| formula | space group | method | net magnetization [Bohr magnetons per atom] |
|---|---|---|---|
| hexagonal Ti2P3 | P63/mmc, No. 194 | r²SCAN | 0.00 |
| Sr-åkermanite (Sr2MgSi2O7) | - | r²SCAN | 0.00 |